## amorphous Al0.7Ga0.3O1.5 on 4H-SiC
DFT-r2SCAN results
remark: a learned potential made the glass
density of the dielectric: 3.604 g/cm3
electronic dielectric constant of the gate insulator: 2.867

## BiSnSbO$_{6}$ (space group P312), $\mathrm{Nb_{Sn}}$
r2SCAN with HSE06 band edges results
remark: further charges may be stable
classical activation energy for non-radiative capture of a hole by the defect with charge 0: 0.99 eV

## MnRhPdZn (space group F$\bar{4}$3m)
r2SCAN with spin–orbit coupling results
μ$_{orb}$ of Mn (spins ∥ [1 $\bar{1}$ 1]): 0.018 Bohr magnetons
μ$_{orb}$ of Mn (spins ∥ [110]): 0.019 Bohr magnetons

## NaNbO$_{2}$ (space group P6$_{3}$/mmc)
DFT-r2SCAN results
electron-polaron mass m$_{pol}$: 1.8 m_0